Computed values

Formula & System & Functional & Remark & Segregation energy at the most stable site, relative to the most stable site in bulk Ru (negative = bound) [eV] \\
\hline
W at the symmetric tilt GB in hcp Ru with boundary plane (112̄1) and tilt axis [11̄00] & number of solute atoms per unit GB area = 1.19 nm⁻² & r²SCAN & this method missed its lab check & -0.17 \\